1. La4OS4Cl2 in Cmc21: r2SCAN avg. Bader charge (La) 2.01 e, avg. Bader charge (O) -1.36 e, avg. Bader charge (S) -1.28 e, avg. Bader charge (Cl) -0.78 e
2. Sr3Ce2HfAs6 in C2/m: r2SCAN+rVV10 avg. Bader charge (Sr) 1.41 e, avg. Bader charge (Ce) 1.66 e, avg. Bader charge (Hf) 1.89 e, avg. Bader charge (As) -1.57 e
3. Rb3PO4 in Pnma: r2SCAN avg. Bader charge (Rb) 0.86 e, avg. Bader charge (P) 3.83 e, avg. Bader charge (O) -1.60 e
4. Fe3CrSb2(PO4)6 in R3: r2SCAN+U avg. Bader charge (Fe) 2.06 e, avg. Bader charge (Cr) 2.05 e, avg. Bader charge (Sb) 2.11 e, avg. Bader charge (P) 3.89 e, avg. Bader charge (O) -1.49 e
5. BaCa$_6$O(AsO$_4$)$_4$ in R$\bar{3}$m: r2SCAN avg. Bader charge (Ba) 1.71 e, avg. Bader charge (Ca) 1.63 e, avg. Bader charge (As) 2.80 e, avg. Bader charge (O) -1.33 e
6. Yb$_2$SiS$_4$ in P2$_1$/m: r2SCAN avg. Bader charge (Yb) 1.56 e, avg. Bader charge (Si) 2.69 e, avg. Bader charge (S) -1.46 e
7. Na5AmTaP4 in Cc: r2SCAN avg. Bader charge (Na) 0.82 e, avg. Bader charge (Am) 1.28 e, avg. Bader charge (Ta) 1.47 e, avg. Bader charge (P) -1.71 e
8. PdPtAuZn in P4mm: r2SCAN avg. Bader charge (Pd) -0.18 e, avg. Bader charge (Pt) -0.38 e, avg. Bader charge (Au) -0.05 e, avg. Bader charge (Zn) 0.61 e
9. MnBr2·2H2O in C2/m: r2SCAN+U+rVV10 avg. Bader charge (Mn) 1.47 e, avg. Bader charge (O) -1.26 e, avg. Bader charge (H) 0.62 e, avg. Bader charge (Br) -0.71 e
10. InGa3 in P63/mmc: r2SCAN avg. Bader charge (In) 0.20 e, avg. Bader charge (Ga) -0.07 e
11. CaMo$_2$B$_6$ in Immm: r2SCAN avg. Bader charge (Ca) 1.37 e, avg. Bader charge (Mo) 0.91 e, avg. Bader charge (B) -0.53 e
12. SrAg$_4$Al$_6$ in P$\bar{6}$m2: r2SCAN avg. Bader charge (Sr) 1.37 e, avg. Bader charge (Ag) -1.86 e, avg. Bader charge (Al) 1.01 e
13. Ta3Al3C in Fd-3m: r2SCAN avg. Bader charge (Ta) 0.82 e, avg. Bader charge (Al) -0.16 e, avg. Bader charge (C) -2.00 e
14. Ce6OsBr10 in P-1: r2SCAN+U avg. Bader charge (Ce) 1.63 e, avg. Bader charge (Os) -2.48 e, avg. Bader charge (Br) -0.73 e
15. Zr2TiAu in Ama2: r2SCAN avg. Bader charge (Zr) 0.80 e, avg. Bader charge (Ti) 0.80 e, avg. Bader charge (Au) -2.40 e
16. LaMo(PO$_4$)$_2$ in P$\bar{3}$m1: r2SCAN+U avg. Bader charge (La) 2.31 e, avg. Bader charge (Mo) 2.14 e, avg. Bader charge (P) 3.90 e, avg. Bader charge (O) -1.53 e
17. Cs$_2$CuHgCl$_6$ in I4/mmm: r2SCAN+U+rVV10 avg. Bader charge (Cs) 0.88 e, avg. Bader charge (Cu) 0.99 e, avg. Bader charge (Hg) 0.91 e, avg. Bader charge (Cl) -0.61 e
18. In7Sn3 in C2/m: r2SCAN avg. Bader charge (In) 0.09 e, avg. Bader charge (Sn) -0.21 e
19. Ti$_{11}$Co$_4$In$_9$ in Cmmm: r2SCAN avg. Bader charge (Ti) 1.08 e, avg. Bader charge (Co) -1.33 e, avg. Bader charge (In) -0.73 e
20. Co2Al2Ge in P-3m1: r2SCAN avg. Bader charge (Co) -1.74 e, avg. Bader charge (Al) 1.82 e, avg. Bader charge (Ge) -0.17 e
21. rock-salt ZnO in Fm$\bar{3}$m: r2SCAN avg. Bader charge (Zn) 1.34 e, avg. Bader charge (O) -1.34 e
22. RbTl(SH)$_2$ in I4/m: r2SCAN avg. Bader charge (Rb) 0.83 e, avg. Bader charge (Tl) 0.59 e, avg. Bader charge (H) -0.06 e, avg. Bader charge (S) -0.65 e
23. Mg$_2$TiRh$_4$Ge in P4/mmm: r2SCAN avg. Bader charge (Mg) 1.60 e, avg. Bader charge (Ti) 1.52 e, avg. Bader charge (Rh) -1.22 e, avg. Bader charge (Ge) 0.18 e
24. MgCu$_2$Al in Fm$\bar{3}$m: r2SCAN avg. Bader charge (Mg) 1.60 e, avg. Bader charge (Cu) -1.26 e, avg. Bader charge (Al) 0.93 e